OH-terminated α-cristobalite SiO₂(101) with 4.9 single Si-OH groups per nm², band of the Si-O stretch of OH bonded to In and Si (one mode per cell) at the reacting site after the step In-O-H* + HfCl4 → In-O-HfCl3* + HCl (earlier: InMe3 binds at O-H and loses Me as CH4, then H2O replaces the grafted group's Me with OH, releasing CH4 (twice)), in-plane cell area of 1.6 nm² | rev-vdW-DF2 (remark: such values missed their lab check in r2SCAN+rVV10; the product may have lower forms) | harmonic wavenumber: 819 cm-1